{"formula": "cubic iridium", "sg": "Fm3̄m, no. 225", "case": "Ti–Ti solute pair (both atoms on Ir lattice sites), supercell size: 108 sites", "xc": "DFT-r2SCAN", "distance between the two titanium atoms in the most energetically favorable arrangement found [Å]": 3.81}